{"compound": "rhombohedral LaZnGeI", "space_group": "R-3m", "system": "+3.6% (0001) biaxial strain", "method": "PET-OMat-S+D3(BJ) (machine-learned potential)", "average volume per atom [Å^3/atom]": 29.9}
{"compound": "AuNi2InSb", "space_group": "P3m1", "method": "r²SCAN+rVV10", "enthalpy of formation [eV per atom]": -0.17}
{"compound": "NaAgCrO4", "space_group": "I-4", "method": "PET-MAD-S 1.6 (machine-learned potential)", "C44 [GPa]": 5.71, "VRH Poisson's ratio": 0.427, "polycrystalline longitudinal sound velocity [km/s]": 3.617, "transverse acoustic velocity vT in polycrystalline form [km/s]": 1.293, "ΘD (elastic) [K]": 169.5}
{"compound": "C8H4As2", "space_group": "P21/c", "method": "rVV10", "enthalpy of formation [eV per atom]": 0.31}